Calculated properties

ordered Mg₂Hf₀.₅Zr₀.₅Pb (P4/mmm, tetragonal) | HISS | theoretical electronic band gap 0.0 eV
CdHgSeTe (P1), Bi substituting for Te (site 2 of 3), 1 in 9 | r2SCAN | lattice parameter a 4.471 Å | unit cell dimension b 9.027 Å | c-axis length 10.13 Å | ⟨dNN⟩ (dopant site, 4-fold coordination) 2.843 Å | change in average atomic volume 0.343 %
Ca₂LaSbO₆ (P2₁/c, monoclinic), (001) facet, 16.5 Å film | r2SCAN (remark: doubtful: the cells may differ in a second way, such as a distortion that only some of them made, so their differences needn't come from the stated change) | ionization potential (IP) 4.6 eV
ordered ZnIn₁.₅Al₀.₅O₄ (R-3m, rhombohedral), Oᵢ⁰ defect, 28-atom cell, from the pure elements | PBEsol | E_form 1.6 eV
Ca₃Pt₄Ga₂ (C2/m, monoclinic), (010) facet, 6.4 Å film | SevenNet-l3i5 (machine-learned potential) | specific surface energy 0.9 J/m²
Co₇NiSiGe₃ (Pm, monoclinic), Ga(Ge) defect (site 3 of 3), 1 in 6 | r2SCAN | N(E) within ~0.4 eV of EF 0.723 states/eV per atom | spin polarization near EF -40.79 % | net spin magnetisation per cell 11.78 μB | maximum atom-resolved spin moment 1.154 μB
ordered Hf₀.₃₇₅Zr₀.₆₂₅N (P-1, triclinic), v(Zr)⁰ defect (site 2 of 3), 32-atom cell, from the pure elements | PBEsol | E_form 3.3 eV
KNaHgTe₂ (I-4m2, tetragonal) | HSE06 | theoretical widest DOS gap near the Fermi level EF 0.952 eV | theoretical ε(lowest unoccupied) − ε(highest occupied) 0.952 eV
VO2 (Cmcm), (010) surface, 10.4 Å film | HSEsol | maximum atom-resolved spin moment 1.395 μB
Ti₂MoAl₃, (100) film, about 8 Å thick (on the ordered crystal's own axes), with Ge for the outermost Al | PBEsol | N(E) within ~0.2 eV of EF 0.666 states/eV per atom
Hf₂Ni₃CuAl₂ (P3m1, trigonal), Fe(Ni) defect (next to 3 Al, 1 Cu, 4 Hf and 3 Ni), 8.33% Fe | r2SCAN | N(E) within ~0.4 eV of EF 0.513 states/eV per atom
Sr₃Bi₂ (R-3c, rhombohedral), Sn(Bi) defect, 1 in 12 | PBEsol | net spin magnetisation per cell 1 μB | maximum atom-resolved spin moment 0.318 μB
Nb11Mo (Cmmm), (010) surface, 20.8 Å film | BEEF-vdW | WF 4.7 eV
FePd₇ (Fm-3m, cubic), v(Pd)⁰ defect (next to 12 Pd), 32-atom cell | r²SCAN+rVV10 | N(E) within ~0.4 eV of EF 0.976 states/eV per atom | spin polarization near EF -43.38 % | net spin magnetisation per cell 23.77 μB | maximum atom-resolved spin moment 3.618 μB
Ni₄Zn₃Ge (I4/mmm, tetragonal), (100) facet, 9.6 Å film | HSE06 | WF 4.6 eV
Pd₃Ge₄ (C2/m, monoclinic) | PBEsol | volume per atom 17 A^3/atom